1. SiO$_{2}$ (#9), strained +4.5% in shear between [010] and [001]: HSE06 theoretical band gap 7.4 eV [measured: unstrained SiO2 (amorphous, fused silica): band gap 9.0 eV (298 K)]
2. Mg$_{2}$Sr$_{3}$P$_{4}$ (#12), -1% (100) biaxial strain: vdW-DF2 theoretical band gap 0.0 eV